Computed values

Calculations on CsAgO [I4/mmm] with r²SCAN+rVV10 yield a mean Bader basin volume (Cs) of 35.7 Å³, a mean Bader basin volume (Ag) of 27.1 Å³ and a mean Bader basin volume (O) of 14.7 Å³.
With r²SCAN, we obtain for Sr2Zn3Ga [Cm] a mean Bader basin volume (Sr) of 20.1 Å³, a mean Bader basin volume (Zn) of 24.7 Å³ and a mean Bader basin volume (Ga) of 27.4 Å³.
With r²SCAN, we obtain for Zr2PdGa2 [P4/mbm] a mean Bader basin volume (Zr) of 15.6 Å³, a mean Bader basin volume (Pd) of 22.6 Å³ and a mean Bader basin volume (Ga) of 18.0 Å³.
Calculations on LaGa3Ge [Cmcm] with r²SCAN yield a mean Bader basin volume (La) of 23.6 Å³, a mean Bader basin volume (Ga) of 19.2 Å³ and a mean Bader basin volume (Ge) of 23.7 Å³.
With r²SCAN, we obtain for PuNi3 [R-3m] a mean Bader basin volume (Pu) of 18.6 Å³ and a mean Bader basin volume (Ni) of 12.5 Å³.
Calculations on RbAcSn2Br8 [P-1] with r²SCAN+rVV10 yield a mean Bader basin volume (Rb) of 29.0 Å³, a mean Bader basin volume (Ac) of 25.9 Å³, a mean Bader basin volume (Sn) of 26.6 Å³ and a mean Bader basin volume (Br) of 41.5 Å³.
With r²SCAN, we obtain for LaFeAl3 [Pm-3m] a mean Bader basin volume (La) of 23.8 Å³, a mean Bader basin volume (Fe) of 32.7 Å³ and a mean Bader basin volume (Al) of 13.3 Å³.
Calculations on BaAuAl3 [I4mm] with r²SCAN yield a mean Bader basin volume (Ba) of 25.7 Å³, a mean Bader basin volume (Au) of 35.6 Å³ and a mean Bader basin volume (Al) of 17.9 Å³.
Calculations on FeOF [P4_12_12] with r²SCAN+U yield a mean Bader basin volume (Fe) of 7.8 Å³, a mean Bader basin volume (O) of 13.2 Å³ and a mean Bader basin volume (F) of 12.4 Å³.
Calculations on BaMg4Ag2 [R-3m] with r²SCAN yield a mean Bader basin volume (Ba) of 33.3 Å³, a mean Bader basin volume (Mg) of 11.3 Å³ and a mean Bader basin volume (Ag) of 52.3 Å³.
Calculations on Ca4AgIn3 [P4/mmm] with r²SCAN yield a mean Bader basin volume (Ca) of 15.5 Å³, a mean Bader basin volume (Ag) of 36.4 Å³ and a mean Bader basin volume (In) of 40.5 Å³.
Calculations on BaSr(CO3)2 [C2/c] with r²SCAN yield a mean Bader basin volume (Ba) of 24.3 Å³, a mean Bader basin volume (Sr) of 16.8 Å³, a mean Bader basin volume (C) of 3.4 Å³ and a mean Bader basin volume (O) of 16.2 Å³.
With r²SCAN, we obtain for Cr4GaAl [Cmmm] a mean Bader basin volume (Cr) of 13.2 Å³, a mean Bader basin volume (Ga) of 15.9 Å³ and a mean Bader basin volume (Al) of 11.7 Å³.
Calculations on Ca2Mg3Ga2 [C2/m] with r²SCAN yield a mean Bader basin volume (Ca) of 16.1 Å³, a mean Bader basin volume (Mg) of 17.0 Å³ and a mean Bader basin volume (Ga) of 44.7 Å³.
With r²SCAN+U, we obtain for InVCl2F [P4/mmm] a mean Bader basin volume (In) of 27.0 Å³, a mean Bader basin volume (V) of 11.1 Å³, a mean Bader basin volume (Cl) of 26.3 Å³ and a mean Bader basin volume (F) of 14.8 Å³.
Calculations on Ba2PdCuBi2 [P-6m2] with r²SCAN+rVV10 yield a mean Bader basin volume (Ba) of 28.7 Å³, a mean Bader basin volume (Pd) of 27.5 Å³, a mean Bader basin volume (Cu) of 22.4 Å³ and a mean Bader basin volume (Bi) of 38.8 Å³.